crystal, symmetry, functional, mean energy of a set of vacancies [eV]
Ir-Zn-Al compound Ir2ZnAl, P4/mmm, r2SCAN, 2.07
calcium copper silicide CaCu2Si, P21/c, r2SCAN, 1.03
zirconium gallium nitride Zr4GaN2, Cmcm, r2SCAN, 1.74
Fe-Ga compound Fe3Ga2, R-3m, r2SCAN, 1.81
Ti-Re compound TiRe, Pm-3m, r2SCAN, 2.09
MnCo5Ga2, P4/mmm, r2SCAN, 1.04
Ca-Zn compound Ca2Zn7, R-3m, r2SCAN, 0.75
hafnium zirconium nickel antimonide Hf8Zr2NiSb5, I422, r2SCAN, 1.81
Ca2Cu2Ge3, Cmcm, r2SCAN, 1.30
scandium tungsten silicide Sc2W3Si4, Pnma, r2SCAN, 1.76
L21 AlCo2Cr, -, r2SCAN, 2.43
MnIr4, I4/m, r2SCAN, 1.97
erbium palladium silicide ErPd5Si, P4/mmm, r2SCAN, 1.69
niobium cobalt silicide NbCoSi, Pnma, r2SCAN, 2.83
La-Ni-In compound La5Ni6In11, Cmmm, r2SCAN, 1.10
Zr2Ni3, Cmcm, r2SCAN, 1.01
β1-trinickel silicide, -, r2SCAN, 1.61
Ba-Rh-Pb compound Ba2Rh2Pb, C2/c, r2SCAN, 1.20
Mo3Al2Si4, C2, r2SCAN, 2.62
strontium nickel germanide SrNi2Ge, P63/mmc, r2SCAN, 1.15
lanthanum scandium silicide La2ScSi2, P4/mbm, r2SCAN, 1.93
lanthanum indium germanide La2InGe2, P4/mbm, r2SCAN, 1.32
Nb-Cu-Al compound Nb2CuAl3, R-3m, r2SCAN, 2.71
La3Ni2Si3, Cmcm, r2SCAN, 1.66
palladium gold antimonide Pd15AuSb4, P4/mmm, r2SCAN, 0.61
hR3-calcium disilicide, -, r2SCAN, 2.16
Zr5Si4, Pnma, r2SCAN, 2.23
barium strontium gold germanide BaSrAuGe3, Fmmm, r2SCAN, 1.47
barium palladium germanide BaPdGe3, I4mm, r2SCAN, 1.19
Ti-Fe-Pd compound Ti3FePd12, P-6m2, r2SCAN, 1.72
hafnium vanadium germanide Hf3V2Ge3, P63/mcm, r2SCAN, 2.28
Y-Ni-Zn compound Y3Ni2Zn9, Immm, r2SCAN, 1.07